DFT results

[ωB97M(2)//PBE0-D3(BJ)] the gas-phase reaction YCp3(py) → YCp3 + pyridine, py: pyridine (remark: not checked against measurements): ΔH_diss(298 K) of the bond = 76.0 kJ mol⁻¹
[PBE0-D3(BJ)] the gas-phase reaction IrCl(cod) → Ir(cod) + Cl, cod: 1,5-cyclooctadiene (remark: not checked against measurements): ΔH_diss(298 K) of the bond = 451.2 kJ mol⁻¹, ΔS of reaction at T = 298 K and p = 1 bar = 134 J/(mol K)
[ωB97M(2)//PBE0-D3(BJ)] gas-phase reaction VCl3(OH) → VCl3 + OH (remark: not checked against measurements): ΔH_diss(298 K) of the bond = 370.0 kJ mol⁻¹
[PBE0-D3(BJ)] the gas-phase reaction GaH3(NH2Me) → GaH3 + MeNH2 (remark: this method missed its lab check): ΔH_diss(298 K) of the bond = 98.5 kJ mol⁻¹, ΔS of reaction at T = 298 K and p = 1 bar = 137 J/(mol K)